chalcopyrite CuInSe2(1 1 0) (I-42d), 6.1 Å film / HSEsol / conduction band minimum below the vacuum level: 4.4 eV [experiment: CuInSe2 (chalcopyrite, I-42d): electron affinity = 4.6 eV (p-type)]